First-principles data

Crystal & Space group & Method & Calculated absorption onset relative to the band gap [eV] & Direct absorption onset at α = 10 μm⁻¹ [eV] & Optical absorption coefficient for vertical transitions at a wavelength of 589 nm [per μm] & Photovoltaic efficiency limit of a 0.5 μm film from direct optical transitions [%] \\
\hline
NbZnMg$_{30}$O$_{32}$ & P4/mmm & r2SCAN shifted to the HSE06 gap & 3.25 & 6.44 & 0.00 & 0.3 \\
PaTl$_3$Ge$_2$Te$_6$ & C2/m & r2SCAN+rVV10 shifted to the HSE06 gap & 0.65 & 1.99 & 20 & 16.0 \\
SnAg$_2$CaS$_4$ & I222 & r2SCAN shifted to the HSE06 gap & 1.30 & 3.27 & 0.057 & 5.5 \\
CuAu-ordered Ga2AsP & P-4m2 & r2SCAN shifted to the HSE06 gap & 0.14 & 2.97 & 1.6 & 19.7 \\
NpTl$_3$Sb$_2$Te$_6$ & C2/m & r2SCAN+rVV10 shifted to the HSE06 gap & 0.39 & 1.65 & 53 & 20.5 \\
URbOSe$_2$ & P2$_1$/m & r2SCAN+rVV10 shifted to the HSE06 gap & 0.11 & 3.66 & 0.00 & 3.6 \\
ULa$_2$Ba$_3$P$_6$ & C2/m & r2SCAN+rVV10 shifted to the HSE06 gap & 0.12 & 1.45 & 36 & 28.9 \\
AgInGeS4 & I-4, no. 82 & r2SCAN shifted to the HSE06 gap & 0.13 & 3.45 & 0.00 & 8.4 \\
anti-K2NiF4-type Sr$_4$Sb$_2$O & - & r2SCAN+rVV10 shifted to the HSE06 gap & 0.16 & 2.41 & 4.9 & 25.3 \\
ZrLa$_3$K$_3$Se$_8$ & R-3m & r2SCAN+rVV10 shifted to the HSE06 gap & 0.24 & 3.00 & 0.00 & 9.2 \\
CeCs$_2$Se$_2$I$_2$ & I4/mmm & r2SCAN+rVV10 shifted to the HSE06 gap & 0.15 & 2.10 & 10 & 27.1 \\
AgYTe$_2$ & P3m1 & r2SCAN+rVV10 shifted to the HSE06 gap & 0.71 & 2.54 & 0.00 & 9.1 \\
NbCrGaO$_6$ & P4$_2$nm & r2SCAN+U shifted to the HSE06 gap & 0.00 & 2.28 & 4.8 & 27.2 \\
CrLa$_6$Ge$_2$Se$_{14}$ & P1 & r2SCAN+rVV10 shifted to the HSE06 gap & 0.09 & 3.40 & 4.4 & 22.2 \\
RuCeH$_6$ & R-3m & r2SCAN shifted to the HSE06 gap & 0.00 & 1.71 & 33 & 30.1 \\
FeSb3(PO4)4 & Pm & r2SCAN+U shifted to the HSE06 gap & 0.31 & 3.69 & 0.74 & 14.4 \\